Calculated properties

Within HISS+SOC, Ba$_{3}$MoO$_{6}$ [C2/m] (+0.75% (001) biaxial strain) is found to have a calculated band gap of 4.05 eV.
Within WC, ordered In$_{0.8}$Al$_{0.2}$N [Imm2] (ε = +2.4% along [010], all other strain components zero) is found to have a calculated band gap of 0.00 eV.
BeZnPb$_{2}$Sb$_{3}$P [P1] was studied in r2SCAN meta-GGA, where its calculated band gap equals 0.00 eV.
Cs2K2ZnP2 [R-3m] (+1.5% biaxial strain in the (11-20) plane, other dimensions held) was studied in HSE06 hybrid DFT, where its calculated band gap equals 1.52 eV.
Within HSE06 hybrid DFT, ZrSn3S7Se [R3m] is found to have a calculated band gap of 1.43 eV.
Within WC, SrMgZnGa2 [I-4m2] is found to have a calculated band gap of 0.00 eV.
SrCaPt$_{3}$Zn [R3m] (P = 15 GPa) was studied in r2SCAN meta-GGA, where its calculated band gap equals 0.00 eV.
zinc-blende CdTe [F-43m] was studied in MN15, where its calculated band gap equals 2.41 eV. When it is measured, the band gap is 1.5 eV (zinc blende).
Within LAK, Al$_{2}$Si [P4/nmm] (fixed Mg$_{2}$Si cell) is found to have a calculated band gap of 0.00 eV.
Within PBEsol+SOC, ZrPtCoAl [F$\bar{4}$3m] (remark: not the ground state) is found to have a calculated band gap of 0.00 eV.
ordered NaBa$_{0.5}$Sr$_{0.5}$Sb [P$\bar{4}$m2] was studied in SCAN, where its calculated band gap equals 1.59 eV.
Mg2HgZnTe4 [Pmm2] (+0.8% biaxial strain in the (100) plane) was studied in HSE06 hybrid DFT, where its calculated band gap equals 1.72 eV.
Within revTPSS, SrAu4Ag [F-43m] is found to have a calculated band gap of 0.00 eV.
Within HISS+SOC, KTlSSe [I2$_{1}$2$_{1}$2$_{1}$] is found to have a calculated band gap of 1.86 eV.
Within GGA-PBEsol, Sc3ZnN [P63/m] is found to have a calculated band gap of 0.00 eV.
Within LDA+U, Rb$_{3}$NaCuI$_{5}$ [Imm2] is found to have a calculated band gap of 2.08 eV.